Formula  Case  Functional  Remark  Core-level Cl 2p3/2 binding energy (from the vacuum level of the adsorbate-free surface, calibrated to one measured line) [eV]
(100)-oriented Si0.5Ge0.5 in the 2×1 dimer reconstruction with one chemisorbed Cl at every dimer atom  surface Cl atom (bonded to Ge, and to Ga of the adsorbate; 0.2 Å above the adsorbate-free surface's top heavy atom) beside reacted GaMe3 (split into C2H6ClGa (with Cl from the slab, on Cl) and CH3 (on Ge)), coverage 0.82 per nm²  PBEsol ΔSCF on r2SCAN+rVV10 geometries  its lab check passed, but had no case like this; one random arrangement of the alloy; other products may be lower  204.70